Computed values

Formula	Symmetry	System	Theory	Remark	Result
Sn₃Se₄Te₂	P-3m1, trigonal	uniaxially strained by +1.6% along [11-20]	HSE06+D3(BJ)	-	density of states within about 0.2 eV of the Fermi level 0.055 states/eV per atom; energy relative to the unstrained cell 1.504 meV/atom; uniaxial stress, positive in tension 1.247 GPa
K₂LiScI₅Br	Cm, monoclinic	-	HSE06	doubtful: it includes the strain energy of another functional's geometry	energy of mixing from K2LiScBr6 and K2LiScI6 in the I4/m structure 2.630 meV/atom
HfPdAgAl	F-43m	-	LAK	-	energy of formation -0.34 eV per atom
InAl₆Sb₃As₄	C2/m, monoclinic	-	PBEsol	without LO-TO splitting	top optical phonon 274 cm⁻¹